DFT results

AlBa3O4F (Pnma, no. 62), (011) surface plane, top layer F, then Ba / r²SCAN / displacement of surface fluorine atoms away from the middle of the slab: -0.18 Å
NiFeO5P (Pnma, no. 62), (001) surface plane, top layer 2 O, then Fe / r2SCAN+U / displacement of surface oxygen atoms away from the middle of the slab: 0.05 Å
Cr2Ag2O7 (P-1, no. 2), (100) surface plane, top layer O, then O and O / r²SCAN / displacement of surface oxygen atoms away from the middle of the slab: 0.00 Å
NiO (Fm-3m), (100) surface, ending in NiO over NiO / r2SCAN+U / displacement of surface oxygen atoms away from the middle of the slab: -0.01 Å / displacement of surface nickel atoms away from the middle of the slab: -0.03 Å
Mn2BaSi2O7 (C2/c, no. 15), (110) surface plane, top layer O, then O and O / r2SCAN+U / displacement of surface oxygen atoms away from the middle of the slab: -0.13 Å
BiCa2 (I4/mmm, no. 139), (001) surface plane, top layer Ca, then Bi / r2SCAN+rVV10 / displacement of surface calcium atoms away from the middle of the slab: -0.11 Å
AlScTe3 (Ama2, no. 40), (010) surface plane, top layer Te, then Te and Al / r2SCAN+rVV10 / displacement of surface tellurium atoms away from the middle of the slab: 0.02 Å
In2RhLa (Cmcm, no. 63), (001) surface plane, top layer In, then LaRh / r²SCAN / displacement of surface indium atoms away from the middle of the slab: -0.13 Å